## a layer of atomic N on the Rh(111) surface, 10.6 N atoms/nm²
rev-vdW-DF2 results
remark: this method missed its lab check on pure metals; metastable, as a structure with two adatoms bonded lies lower
mean adsorption energy per N atom (N taken from gaseous NH3 minus 3/2 H2, negative if exothermic): 1.06 eV

## layer of atomic N on the Mo(110) surface, 10.7 N atoms per nm²
BEEF-vdW on rescaled rev-vdW-DF2 geometries results
remark: the same calculation in rev-vdW-DF2 missed its lab check on pure metals
mean adsorption energy per N atom (N taken from gaseous NH3 minus 3/2 H2, negative if exothermic): -0.37 eV